Computed values

r2SCAN-D4/SMD//B3LYP-D4 run on Si(NHSiH3)(OH)2-NHSiH3 + HF reaction in water (Si–N bond breaking, silicon nitride cluster model), 1 M etchant, 3 more waters treated explicitly, associative channel (remark: this method missed its lab check; the change with temperature is unreliable; another path, with a much lower barrier, may be taken instead; ωB97M-V's Si-N barriers are far below those from measured etch rates) finished: log₁₀(k_TST/s⁻¹) per bond (80 °C, [etchant] = 1 M) = 4.1